First-principles data

RPBE run on Ge diffusion within the Σ5 symmetric tilt grain boundary with (310) boundary plane and [001] tilt axis in fcc Cu (remark: the same calculation in r2SCAN missed its lab check) finished: energy penalty for substitutional occupancy by Ge relative to its most stable state there = 0.00 eV, substitutional germanium–copper vacancy pair energy relative to the most stable germanium state there = 0.47 eV, ΔE_int for Ge (interstitial or interstitialcy, relative to the most stable Ge state there) = 0.29 eV